First-principles data

harmonic transition-state theory on optB88-vdW//rev-vdW-DF2 predicts that the reaction TiCpCl3* → TiCl3* + (Cp)* on Al-terminated γ-TiAl(110) precovered with 7.3 Cl per nm² (1.37 nm² cell) (remark: the same calculation in rev-vdW-DF2 missed its lab check on clean surfaces' barriers; the surface itself rearranges; the program warned about an electronic state; counts from the reactant's rearranged layer; the search may have missed a lower arrangement of the layer; may include a further rebuilding of the surface; the layer is metastable; a lower path may have been missed; only an estimate, as no saddle converged; may be too fast, as any rise to the separated fragments isn't counted) has a log10 of the reactive uptake coefficient at 300 °C, excluding site blocking by the layer of -15.8.
PBEsol on HSE06 geometries gives Mn on Ga's site next to P on N's site in wurtzite GaN (P63mc) (charge +2, spin 1, about C3v symmetry, nucleus: Ga with 3 N at 1.92 Å and 1 P at 2.27 Å, 3.7 Å from the atom with the most spin, mean of 3 alike) an e²qQ/h for ⁶⁹Ga of 20.1 MHz and an atomic spin population (Voronoi partitioning) of 0.015 electrons.
transition-state theory on r2SCAN+rVV10 predicts that the reaction Al-O + H2 → Al-H + H-O of one molecule with one Al-O bond in amorphous-phase Zr<sub>2</sub>Al<sub>2</sub>O<sub>7</sub> (at one 2.08 Å bond picked as typical, with the attacked Al bonded to 5 O, and the leaving O to 2 Al and 2 Zr at angles of 91°, 94° and 109° to the bond) (remark: not checked against measurements; a learned potential made the glass; other bonds change too; the search is unsure in glasses with a metal; a higher saddle may lie on the way; no tunnelling or back reaction) has a log₁₀ k (k in s⁻¹, from the reactant complex, 400 °C) of 5.3, a log₁₀ k<sub>eff</sub> (effective rate per bond in s⁻¹, equilibrium with 1 bar gas, 400 °C) of -9.4, a log₁₀ k (k in s⁻¹, from the reactant complex, 900 °C) of 8.4 and a log₁₀ k<sub>eff</sub> (effective rate per bond in s⁻¹, equilibrium with 1 bar gas, 900 °C) of -2.7.
DD-RSH-CAM gives Li on Zn's site in MgZnSe2 (P-4m2) (an ordered alloy) (remark: a lower state may be missing; this method missed its lab check) an E(+1/-1) - E<sub>VBM</sub> of 0.74 eV and an E<sub>CBM</sub> - E(+1/-1) of 3.01 eV.
ωB97M-V/SMD//B3LYP-D4 with no outer waters predicts that the aqueous conversion of [Fe(NH2OH)2(H2O)4]²⁺ (octahedral, quintet, ligand bound by 1 O on N and 1 amine N, protonated at O on N and amine N) to [Fe(NH2OH)2(H2O)4]²⁺ (octahedral, quintet, ligand bound by 2 O on N, protonated at amine N ×2) (ligand, in any protonation state: hydroxylamine) (remark: not checked against measurements) has a standard-state Gibbs free energy change (25 °C) of 15.1 kJ mol⁻¹.
transition-state theory on r2SCAN+rVV10 predicts that the reaction Si-H + CH3OH → Si-OCH3 + H2 of one molecule with one Si-H bond in a-SiC:H with 42 at.% H (modeled as Si<sub>40</sub>C<sub>44</sub>H<sub>60</sub>) (at one 1.48 Å bond picked as typical, with the attacked Si bonded to 1 H, 1 C and 2 Si, and the leaving H to 1 Si) (remark: not checked against measurements; the glass is a bond-switching model; no tunnelling or back reaction) has a decadic logarithm of the kinetic prefactor in s⁻¹ with the zero-point vibrational term at 900 °C of 13.4.
PBEsol on HSE06 geometries gives an O vacancy with added H (charge +1; 0.8 Å into the orthorhombic Hf0.5Zr0.5O2 from the interface; nearest its centre are H at 0.0 Å, Zr at 2.0 Å and Hf at 2.0 Å) in a stack of (100)-oriented orthorhombic Hf<sub>0.5</sub>Zr<sub>0.5</sub>O<sub>2</sub> on amorphous SiO<sub>2</sub> (remark: atoms' shifts narrowly missed their lab check; one small model of the interface; the alloy is an ordered stand-in) a defect-induced O 1s BE shift in the initial-state approximation (one atom, 2.8 Å from the defect center) of 0.32 eV, a defect-induced ΔE<sub>B</sub>(O 1s) (initial state, one atom 3.0 Å from the defect center, lower of 2 distinct values there) of 0.17 eV, a defect-induced O 1s BE shift without final-state effects (mean of 2 atoms 3.0 Å from the defect center, higher signed value of the 2 site types there) of 0.35 eV, a defect-induced Si 2p BE shift in the initial-state approximation (one atom, 3.0 Å from the defect center) of 0.30 eV, a defect-induced Si 2p BE shift in the initial-state approximation (one atom, 3.1 Å from the defect center) of 0.24 eV and a defect-induced O 1s BE shift in the initial-state approximation (one atom, 3.1 Å from the defect center) of 0.28 eV.
LAK on r2SCAN geometries predicts that a Zn atom (bonded to 4 O at 1.95 to 2.08 Å) (the lower in coupling of 2 such) in amorphous Ga-Zn oxide (Ga:Zn = 1:5) (defect-free, quenched sample 5) (remark: such values missed their lab check; a learned potential made the glass) has a zinc-67 quadrupolar coupling C_Q of 11.8 MHz.
r2SCAN+rVV10 predicts that a ferroelectric Pca2_1 ZrO<sub>2</sub>(001) film sandwiched between Ti-terminated TiN(111) electrodes under short-circuit conditions (8 cation planes thick, rock-salt TiN strained to fit the film, abrupt single-domain model, polarization counted from cubic fluorite, with 1/2 F added for each outermost cation at its top interface, polarized toward the top interface, planes counted from the interface that the polarization points away from) (remark: not checked against measurements) has a layer-averaged cation Bader charge (cation layer 7) of 2.64 e and a layer-averaged cation Bader charge (cation layer 8) of 2.09 e.
rev-vdW-DF2 predicts that the surface reaction SiF<sub>4</sub>* → SiF<sub>3</sub>* + F* on CsCl-type RuSi (110), Ru/Si-terminated, carrying 14.4 Si per nm² beforehand (0.97 nm² cell) (remark: this method missed its lab check on clean surfaces' barriers) has an energy barrier for the surface reaction from the adsorbed initial state of 0.96 eV, a TS energy vs. gas-phase reactant of 0.74 eV and an E<sub>TS</sub>(covered) − E<sub>TS</sub>(clean), both relative to the gas phase of 0.07 eV.
DD-PBE0 on HSE06 geometries predicts that B on Al's site next to interstitial N in wurtzite AlN (P63mc) (charge +1, spin 1, about Cs symmetry, nucleus: Al with 4 N at 1.84 to 1.89 Å, 2.66 Å from the atom with the most spin, mean of 2 alike) (remark: the ground state is unsure) has an e²qQ/h of ²⁷Al of 12.4 MHz and an atomic spin population (Voronoi partitioning) of 0.028 electrons.
HSE06-D3//r2SCAN+rVV10 predicts that ZnEt2 adsorbed on bare tetragonal SrTiO3(001), TiO2-ended (coverage 0.83 per nm², intact) (remark: not checked against measurements; the real surface's reconstruction is left out; at best metastable, as a reacted form is lower in r2SCAN+rVV10) has a ΔE<sub>ads</sub> (negative means binding) of -1.82 eV.
HSE06-D3//r2SCAN+rVV10 gives adsorbed HfI<sub>4</sub> on a bare monoclinic ZrO<sub>2</sub> (-111) surface (coverage 0.75 per nm², intact) (remark: not checked against measurements) a ΔE<sub>ads</sub> (negative means binding) of -4.57 eV.
PBEsol on r2SCAN geometries predicts that the point defect Pd<sub>Si</sub> in cubic trinickel silicide (Pm-3m) (rich limits set by the pure elements or spontaneous vacancies, ignoring other compounds) (remark: not checked against measurements) has a dissolution energy of Pd from bulk Pd (Ni-rich) of 1.10 eV and a dissolution energy of Pd from bulk Pd (Si-rich) of 3.21 eV.
r2SCAN predicts that cubic indium arsenide (F-43m) (in shear on (111) along [11-2], other stresses relaxed) has a true shear stress τ at γ = 42% of 3.72 GPa.
r2SCAN gives wurtzite CdS (P63mc) with I on 6.25% of the S sites (1.2×10²¹ cm⁻³) (periodic array of neutral dopants, at the undoped r2SCAN+rVV10 lattice) (remark: the same calculation in HSE06 missed its lab check) a SOC-induced change in the optical effective mass (undoped host, rigid-band approximation, same electron concentration) of 0.0 %.
DD-PBE0 gives a single F-for-O substitution in an amorphous oxide with cation composition In:Ga:Zn = 5:1:3 (at an O site originally bonded to Ga at 1.79 Å, Zn at 1.88 Å, In at 2.10 Å) (remark: a learned potential made the glass; not checked against measurements; one site in one model) a Fermi level, counted upwards from the conduction band minimum, at which the ion takes two electrons and parts into a neutral O vacancy and a distant ion (charge +1) of 0.38 eV.
harmonic transition-state theory on RPBE//rev-vdW-DF2 predicts that the reaction Al(CH<sub>3</sub>)<sub>3</sub>* → Al(CH<sub>3</sub>)<sub>2</sub>* + CH<sub>3</sub>* on Al/Ni-terminated NiAl(110) precovered with 1.2 iPr-dad per nm² (1.64 nm² cell, iPr-dad: 1,4-diisopropyl-1,4-diazabutadiene) has a common logarithm of the rate constant of the back reaction in s⁻¹ per site, at 300 °C and unit coverages of 10.2 and a log10 of the reactive uptake coefficient at 300 °C, excluding site blocking by the layer of -11.8.
TASK predicts that germanium substituting for silicon near the interface of amorphous SiO<sub>2</sub> on amorphous InGaZnO<sub>4</sub> (0.9 Å into the amorphous SiO2 from interface 2, at a site bonded to 4 O) (remark: one site in one model; shallow levels aren't counted) has a q for E<sub>VBM</sub> ≤ E<sub>F</sub> ≤ E<sub>CBM</sub> in a-InGaZnO<sub>4</sub> of 0.00 e.
DD-PBE0 on r2SCAN geometries predicts that an added Rh atom in a-SrTiO<sub>3</sub> (charge -1, Fermi level at mid-gap, mean over cells' lowest sites) (remark: not checked against measurements; a learned potential made the glass) has a solution energy with a gas-phase Rh atom as reference of -1.10 eV.
rev-vdW-DF2 gives CH3 adsorbed on Al/Rh-terminated RhAl(110) precovered with 3.0 PF3 per nm² (1.01 nm² cell) a d(C_ads–Rh_surf), shortest of 2.27 angstrom, a d(C_ads–Al_surf), shortest of 2.33 angstrom and a longest C-H bond length in the adsorbate of 1.11 angstrom.
LC-ωPBE-D3(BJ)/SMD//B3LYP-D4 gives Al–P bond cleavage in Al(OH)<sub>2</sub>(H<sub>2</sub>O)-PH<sub>2</sub> (a cluster model of AlP) by OH⁻ in aqueous solution (3 further explicit waters, etchant at 1 mol/L, hydrolysis) (remark: this method missed its lab check; the change with temperature is unreliable; the metal has fewer neighbors than in many solids, so may react far more easily than its film; the metal may hold too few waters; ωB97M-V's barriers on metals are below measured ones) a per-bond log10 TST rate (rate in s⁻¹) for 1 M etchant at T = 80 °C of 7.2.
r2SCAN+rVV10 gives polar Pca2₁ ZrO<sub>2</sub> containing Mg on 6.25% of cation sites together with compensating O-site vacancies on 3.12% of O sites ((001) film at +2% biaxial strain, one quasi-random Zr30Mg2O62 cell, uniform polarization reversal with the polar and spacer layers swapping roles) a mean displacement of the anion sublattice relative to the cation sublattice of 0.438 angstrom and a path-averaged Z* per anion of -1.90 e.
DD-r2SCAN gives Sb<sub>Sn</sub>-Ga<sub>Sn</sub> in rutile tin dioxide (P4<sub>2</sub>/mnm) (in its lowest form at each charge) (remark: the supercell may bias an open shell's anisotropy; not checked against measurements) a lowest principal value of the defect elastic dipole, q = +1, Fermi energy at the valence-band maximum (expansion positive) of -15.4 eV, a middle principal elastic dipole moment at charge +1, Fermi level at VBM (sign convention: positive expands the crystal) of -11.3 eV and a highest principal component of the elastic dipole tensor, P<sub>max</sub> (charge state +1, Fermi level at the valence band maximum, positive for expansion of the host) of -0.8 eV.
PBEsol gives O diffusion within the Σ5 symmetric tilt grain boundary with (210) boundary plane and [001] tilt axis in fcc Ir (remark: the same calculation in r2SCAN missed its lab check) a solute segregation energy from the preferred site in bulk iridium (negative for binding) of -1.55 eV.
harmonic transition-state theory on RPBE//rev-vdW-DF2 predicts that adsorbed Si<sub>2</sub>Cl<sub>6</sub> → adsorbed SiCl<sub>2</sub>SiCl<sub>3</sub> + adsorbed Cl on Co/Si-terminated CoSi(100) bearing 1.3 iPr-amd ligands per nm² (1.56 nm² cell, iPr-amd: N,N'-diisopropylacetamidinate) (remark: may be too fast, as any rise to the separated fragments isn't counted; the reactant is unbound in this method, so this means little) has a log10 of the forward rate constant in s⁻¹ at 200 °C of 11.9, a log10 of the forward rate constant in s⁻¹ at 300 °C of 12.0 and a log10 of the forward rate constant in s⁻¹ at 400 °C of 12.1.
LAK ΔSCF on r2SCAN geometries predicts that a Mo atom (bonded to 1 F at 2.14 Å, 1 O at 2.22 Å and 8 Mo at 2.65 to 3.17 Å; bonded to the added F; in the electrode's outer plane) at interstitial F (1.7 Å into the amorphous SiO2 from the electrode's outer plane) in a stack of amorphous SiO2 between Mo(110) electrodes with 1.8 more O per nm² (remark: atoms' shifts narrowly missed their lab check; one small model of the interface; the stack has a lower, rebuilt form) has a Mo 3d core-level shift (CLS) referenced to the same atom in the defect-free cell of 0.25 eV.
r2SCAN+rVV10 gives an MFM capacitor of tetragonal (P4mm) PbZr<sub>0.5</sub>Ti<sub>0.5</sub>O<sub>3</sub> (001) with its Ni-terminated NiAl(001) top and bottom electrodes shorted (17 cation planes thick, ending in PbO, ordered alloy, CsCl-type NiAl strained to fit the film, abrupt single-domain model) (remark: not checked against measurements) an out-of-plane polarization ratio P<sub>mid</sub>-film/P<sub>bulk</sub> of 94 %.
r2SCAN with HSE06 band edges predicts that the point defect Co<sub>i</sub> in B-tantalum pentoxide (C2/c) (remark: a lower state may be missing; such peaks were too low in GaN) has a peak emission energy E<sub>em</sub> for hole capture at charge +1 (if radiative) of 2.28 eV.
HSE06 gives a Si vacancy with added 3 H near the interface of pseudomorphic Si0.75Ge0.25 on Si(001) (3.4 Å into the Si from interface 1) (remark: one site in one model) a total spin moment in charge state +1 of 0.00 μ_B.
optB86b-vdW on r2SCAN geometries predicts that the point defect Ge<sub>Nb</sub> in hexagonal niobium disilicide (P6<sub>2</sub>22) (remark: not checked against measurements) has a dissolution energy of Ge with elemental bulk Ge and Nb as reference states of 4.68 eV.
ωB97M-V//ωB97X-D3(BJ) gives the gas-phase reaction MoH2Cp2 + Si(OCH3)(OSiH3)3 → MoH(CH3O)Cp2 + SiH(OSiH3)3 (second reactant: a molecular model of a methoxy group; surface modeled: silica) (remark: not checked against measurements) an activation enthalpy at 298 K relative to the separated reactants on the singlet surface of 175.7 kJ mol⁻¹.